First-principles data

Hf2AlN MAX phase (P63/mmc), dilute B solute
functional: r2SCAN meta-GGA
enthalpy of solution of B substituting for N: -1.27 eV
heat of solution of boron on the nitrogen sublattice at the solubility limit: 0.12 eV
volume change per B atom substituting for N: 6.1 Å³